Calculated properties

According to r2SCAN meta-GGA, Ga4AlBP4Sb2 (Cm, no. 8) has a mean distance from the P site to its first shell of neighbours of 2.280 Å.